Computed values

Formula, Space group, System, Method, Remark, Result
Zn2Sn2SbP3, C2, (31-1) surface, r2SCAN+rVV10, may be polar, surface energy per unit area 0.86 J/m2
Y3Ni2Si2, Immm, -, r²SCAN, -, calculated density 5.19 g/cm³; ΔE vs. competing phases 32 meV/atom; E_coh 5.16 eV atom⁻¹; Fermi-level density of states 0.59 per eV per atom
Ti2Fe3Pt3, Pmmm, -, r²SCAN, -, calculated density 12.62 g/cm³; ΔE vs. competing phases 46 meV/atom; E_coh 5.64 eV atom⁻¹; Fermi-level density of states 0.44 per eV per atom
Gd3Pd4Zn4 (121), Immm, -, r²SCAN, -, surface energy per unit area 1.13 J/m2
half-Heusler NbCoSb, -, -, r²SCAN, -, magnetization M 0.33 μ_B/atom
Sc3Rh2Si3, Cmcm, -, r²SCAN, -, mean atomic volume 16.7 Å^3/atom
Rb2Cu2Cl5, Ima2, -, HSE06, the magnetic order is undecided, magnetization M 0.04 μ_B/atom
Mn5Co6Ga, Cmmm, -, r²SCAN, -, mean atomic volume 11.4 Å^3/atom
Zn4BeS5 (312), I-4, -, r²SCAN, -, surface energy per unit area 0.57 J/m2
Heusler ScAu2Al (111), -, -, r²SCAN, -, surface energy per unit area 1.24 J/m2
CsBiO2, C2/c, -, r²SCAN, -, mean atomic volume 24.6 Å^3/atom
KAlTe2, I4/mcm, -, r²SCAN, -, calculated minimum direct energy gap 2.22 eV